## amorphous MgAl2O4 with one added Al atom, charge +3, Fermi level at mid-gap, mean over cells' lowest sites
r2SCAN results
remark: not checked against measurements; a learned potential made the glass
insertion energy relative to bulk Al: -1.63 eV
solution energy relative to an isolated Al atom: -5.21 eV

## otherwise clean Si0.5Ge0.5(001)-2×1 with its in-plane lattice constant fixed to that of Si (strain −2.0%), reaction Cl* + H* → HCl(g) (recombinative desorption) at neighbouring atoms of two dimers in one row (Ge-Cl and Ge-H), 2.36 nm² cell
HSE06-D3(BJ)//r²SCAN+rVV10 results
remark: not checked against measurements; one random arrangement of the alloy
energy change of reaction, final state = separated products: 1.67 eV
reaction energy to the adsorbed products, before desorption: 1.20 eV
desorption energy of the gaseous product: 0.48 eV

## t-phase ZrO2 (P42/nmc) with 3.12% Sr (cation-site basis) and 1.56% compensating O vacancies (O-site basis), clamped to the polar phase's (001) plane at -2% biaxial strain, in its own lowest orientation, one quasi-random Zr31SrO63 cell
PBEsol results
remark: not checked against measurements
smallest pseudocubic lattice constant: 4.954 Å
second-longest pseudocubic lattice parameter: 5.161 Å
length of the longest pseudocubic cell edge: 5.202 Å

## the aqueous equilibrium [Mn(OH)3(H2O)3] ⇌ [Mn(OH)4(H2O)2]⁻ + H⁺
LC-ωPBE-D3(BJ)/SMD//B3LYP-D4 with no outer waters and a literature proton hydration energy results
remark: the same calculation in ωB97M-V/SMD missed its lab check; the method's mean absolute error on like measurements is 4.1 log units; a structure keeps a stray imaginary mode
acid dissociation exponent at 25 °C: 10.7

## polar orthorhombic (Pca21) HfO2 with Mo on 12.5% of the cation sites and compensating vacancies on 6.25% of the cation sites, stress-free, one quasi-random Hf26Mo4O64 cell
r²SCAN+rVV10 results
remark: not checked against measurements; uncertain, as one strain is very soft
Hill bulk modulus, BH: 145 GPa
arithmetic mean of the Voigt and Reuss shear moduli: 82 GPa

## a-Al2O3 (7.2 OH/nm²), reaction C6H6O3P* + H* → C6H6 + HO3P* at a full inhibitor layer of phenylphosphonic acid (bound by PhPO3H2 + OH* → PC6H6O3* + H2O; 3.6 per nm²), 1.11 nm² cell
transition-state theory on HSE06-D3(BJ)//r²SCAN+rVV10 results
remark: r2SCAN+rVV10 missed its lab check on layers' densities and losses; a higher saddle may lie on the way; one patch of a glass that a learned potential made; the slab has a lower form
Arrhenius activation energy for the forward reaction (250 °C): 2.69 eV
log10 of the forward rate constant in s⁻¹ at 250 °C: -12.7
log10 of the backward rate constant (s⁻¹) at 250 °C: -17.9

## amorphous InGaZnO4 (cooled at 270 K/ps), O atom (of a hydroxyl; neighbours In at 2.12 Å (which has 6 O), In at 2.30 Å (6 O), In at 2.41 Å (4 O); H at 1.022 Å; 1.02 Å from the defect) at interstitial H (charge -1; as a hydroxyl; nearest metals Zn at 2.6 Å, In at 2.7 Å, In at 2.7 Å, In at 2.7 Å and In at 2.9 Å)
LAK ΔSCF on r²SCAN geometries results
remark: a learned potential made the glass; it may ionize in a larger cell; metals trap two of the electrons, and in HSE06 such forms are almost never as stable as charge +1; without the cell's charged background, about 0.2 eV higher per unit of positive charge
EB(O 1s) − ⟨EB(O 1s, defect-free film)⟩: 0.55 eV

## bare Mo(110), reaction [C4H9S]* + Mo(NtBu)2(NMe2)2 → NMe2* + [C4H9S]Mo(NtBu)2(NMe2) (Mo(NtBu)2(NMe2)2 = bis(tert-butylimido)bis(dimethylamido)molybdenum) at a full inhibitor layer of butanethiol (bound by BuSH → C4H9S* + ½ H2; 5.9 per nm²), less one molecule per cell,, 1.54 nm² cell
r²SCAN+rVV10 results
remark: not checked against measurements; an inhibitor lifts off the surface, over an unknown barrier; from a constrained structure, not a true saddle
TS energy relative to separated reactants: 5.62 eV

## Y-doped polar orthorhombic HfO2 (Pca2₁) with Y on 12.5% of cation sites and charge-compensating vacancies on 3.12% of O sites, stress-free, one quasi-random Hf28Y4O62 cell, uniform polarization reversal through the tetragonal structure
PBEsol results
half the switched polarization along c: 37.9 μC cm⁻²

## interstitial C at the asymmetric 52.2° grain boundary (3 -4 0)/(2 -11 10) (Σ75) in bcc W, site ranked 43 of 135 from the most stable by a learned potential, 0.66 solute atoms per nm²
r²SCAN + Landauer transport results
remark: this method missed its lab check on pure metals' clean boundaries
ΔRA relative to the clean boundary: 0.040 fΩ m²
resistance-area product: 1.66 fΩ m²
mean electron reflectance with the (3 -4 0) grain as the incident side: 57.3 %
mean electron reflectance with the (2 -11 10) grain as the incident side: 57.8 %
Landauer–Büttiker conductance per unit area: 0.3463 ×10¹⁵ S/m²

## α-germanium(II) telluride, Sb incorporated on the Ge sublattice (SbGe)
r²SCAN+rVV10 with HSE06 band edges + a hydrogenic model with r²SCAN's band mass results
remark: spin-orbit coupling matters here, and is left out; this method missed its lab check
(+1/0) CTL above the VBM: 0.72 eV
(+1/0) CTL below the CBM: 0.00 eV

## dissociation of adsorbed SiH4 into adsorbed SiH3 and H on F-covered, Si-terminated tetragonal MoSi2(112) (14.5 F nm⁻²), 1.24 nm² cell
rev-vdW-DF2 results
remark: not checked against measurements; the surface itself rearranges; the layer rearranges into a higher form than its reference, and a lower one may exist; an adsorbed state may be short-lived; the layer has a lower arrangement that the search missed; may include a further rebuilding of the surface
ΔE_rxn (species adsorbed separately): 0.17 eV

## 4H-carborundum, interstitial Si (Si_i), net spin 1 μB at charge +1 and 0 μB at charge 0
r2SCAN results
remark: a lower state was found; one charge is never the lowest (negative U); such energies were too low in their lab check
vertical photoluminescence energy for electron capture at charge +1: 0.76 eV
vertical photoionization energy for electron emission from charge state 0: 1.55 eV
vertical photoluminescence energy for hole capture at charge 0: 1.06 eV
vertical photoionization energy for hole emission from charge state +1: 1.84 eV

## amorphous Ga-Zn oxide (Ga:Zn = 1:1), O atom (bonded to 2 Ga and 1 Zn; 3.44 Å from the defect) at an O vacancy holding one H (charge +1; as H on metal; the missing O was bonded to 2 Ga and 1 Zn; nearest metals Zn at 1.9 Å, Ga at 2.1 Å, Ga at 2.2 Å, Ga at 3.2 Å and Zn at 3.2 Å)
r2SCAN results
remark: such values missed their lab check; a learned potential made the glass
C_Q(¹⁷O): 6.06 MHz
asymmetry ηQ of the quadrupole coupling tensor: 0.40

## a-SiO2 (4.1 OH/nm²), ZrCl4 adsorbed, 1.45 nm² cell, gas at 10 Pa
transition-state theory on r²SCAN+rVV10 results
remark: not checked against measurements; one patch of a glass that a learned potential made; the slab has a lower form
log10 of the equilibrium fractional coverage by the intact molecule at 250 °C, ignoring reactions: -1.7

## gas-phase reaction RhCl(PF3)2 → Rh(PF3)2 + Cl
PBE0-D3(BJ) results
remark: not checked against measurements
enthalpy change for the reaction at 298 K: 357.2 kJ/mol
reaction entropy change, ΔSr, at 298 K and 1 bar: 149 J/(mol K)

## gaseous SnH2(NH2)2⁺, doublet, cation of: diamidodihydridotin
ωB97X-D3(BJ) results
Sn–H distance (center to ligand): 1.672 Å
Sn–N distance (center to ligand): 2.048 Å
θ_H-Sn-H: 127 °
angle H-Sn-N: 110 °
θ_N-Sn-N: 80 °

## HfO2 on the Ga-terminated (001) face of GaAs, model's 3 O atoms bonded to two Hf in the amorphous HfO2 in a stack
PBEsol on HSE06 geometries results
remark: atoms' shifts narrowly missed their lab check; one small model of the interface
average O 1s binding-energy shift in the initial-state approximation, referenced to the mean of the oxygen atoms inside the amorphous HfO2: -0.53 eV
min. initial-state O 1s CLS (vs. a-HfO2 interior average): -0.67 eV
max. initial-state O 1s BE shift (vs. mean BE inside the a-HfO2): -0.31 eV

## AlAs (aluminium arsenide) (F-43m), glide on (111) with slip vector 1/2[1-10], in the shuffle set, under 2% compressive biaxial strain in the plane
PBEsol on r²SCAN geometries results
remark: not checked against measurements
unstable SFE with out-of-plane relaxation only: 943 mJ/m²

## F on O's site in amorphous In-Ga-Zn oxide (In:Ga:Zn = 3:1:1), at an O site originally bonded to Zn at 1.96 Å, Zn at 2.06 Å, In at 2.08 Å, Zn at 2.14 Å, Fermi level at the conduction band minimum, against ½F2 and ½O2
DD-PBE0 results
remark: a learned potential made the glass; not checked against measurements; one site in one model; the ion has left its site, so it's more like an interstitial near a neutral vacancy
formation energy of the defect in the -1 charge state: -0.16 eV

## gaseous SnMe2Br⁻, singlet, anion of: bromodimethyltin
ωB97X-D3(BJ) results
E_ZPE: 1.930 eV

## gas-phase reaction Sn(OtBu)2 → Sn(OtBu) + OtBu
a collision-limit estimate on r²SCAN-D4//PBE0-D3(BJ) results
remark: not checked against measurements
upper-bound log10 k(p→∞) at 200 °C, with k in s⁻¹: -16.8
upper-bound log10 k(p→∞) at 300 °C, with k in s⁻¹: -10.3
upper-bound log10 k(p→∞) at 400 °C, with k in s⁻¹: -5.8

## superlattice of alternating (001) layers of rock-salt SrO and BaO, 3 and 1 cation planes in turn, stress-free, space group P4/mmm, pseudocubic axes a ≤ b, single domain at 0 K and fixed strain
r²SCAN+rVV10 with PBEsol's Born charges and ε∞ results
remark: not checked against measurements; functionals disagree over twofold along one direction
average static dielectric constant: 29.5
cross-plane static dielectric constant κ: 40.9
a-axis static dielectric constant: 23.8
static dielectric constant along b: 23.8
total (ionic + electronic) dielectric constant in the c direction: 40.9

## gas-phase dissociation GeH2(vinyl) → GeH2 + C2H3
r²SCAN-D4//ωB97X-D3(BJ) results
remark: not checked against measurements
ΔE_diss(0 K): 2.61 eV

## Si2N2O (Cmc21), Cu on Si's site, charge +1, spin 2, about C1 symmetry, nucleus: Si with 1 O at 1.61 Å and 3 N at 1.71 to 1.74 Å, 3.15 Å from the atom with the most spin, mean of 2 alike
PBEsol on HSE06 geometries results
remark: the isotropic part lacks core polarization
A_iso(²⁹Si): 4.95 MHz
anisotropic part b of the silicon-29 hyperfine interaction (where A∥ = a + 2b): -0.37 MHz

## cyclo[CH2CH2CH2CH2CH]* + * → cyclo[CH2CH2CH2CHCH]* + H* over Ru(0001)
RPBE//rev-vdW-DF2 results
remark: not checked against measurements
ΔE_rxn (species adsorbed separately): -0.55 eV

## TiClI⁺ + Cl + 2e⁻ channel in electron ionization of gaseous TiCl2I
ωB97M-V//ωB97X-D3(BJ) results
remark: not checked against measurements
thermochemical threshold at 0 K: 12.38 eV

## amorphous In-Ga-Zn-O (In:Ga:Zn = 2:2:1), O atom (bonded to 2 In, 1 Ga and 1 Zn; 3.82 Å from the defect) at interstitial H (charge -1; as a hydroxyl; nearest metals In at 2.5 Å, In at 2.7 Å, Ga at 2.8 Å, In at 2.8 Å and In at 2.9 Å)
LAK on r²SCAN geometries results
remark: such values missed their lab check; a learned potential made the glass; metals trap two of the electrons, and in HSE06 such forms are almost never as stable as charge +1
C_Q(¹⁷O): -3.14 MHz

## the aqueous equilibrium [WO4]²⁻ + C6H8O7 ⇌ [WO2(C6H5O7)(OH)]²⁻ + H2O, ligand, in any protonation state: citrate
r²SCAN-D4/SMD//B3LYP-D4 with 12 explicit outer waters results
remark: not checked against measurements, and ωB97M-V/SMD's mean absolute error on binding constants is 1.8 log units
log10 equilibrium constant (25 °C): 7.6

## Hf0.5Zr0.5O2 with the monoclinic P21/c structure, Ba acceptors on 6.25% of the cation sublattice, O-site vacancies (3.12%) providing charge compensation, stress-free, one quasi-random Hf15Zr15Ba2O62 cell
LDA results
remark: not checked against measurements
ΔE relative to the polar Pca2_1 phase: -16.2 meV per formula unit

## single Sn impurity on a subsurface Co site 4.0 Å deep in ferromagnetic Co(0001)
rev-vdW-DF2 results
remark: this method missed its lab check on pure metals
substitution energy (Sn taken from solid α-Sn, Co returned to ferromagnetic solid Co): 0.79 eV

## the aqueous cleavage of the Ge-Si bond of GeH(GeH3)2-SiH3 (a cluster model of SiGe) by OH⁻, 3 further explicit waters, etchant at 1 mol/L, direct path with no adduct
PBE0-D3(BJ)/SMD//B3LYP-D4 results
remark: this method missed its lab check; no saddle was found, so a constrained structure stands in for it
G(TS1) − G(separated reactants) for Ge-O formation and Ge-Si cleavage at 25 °C: 125.5 kJ/mol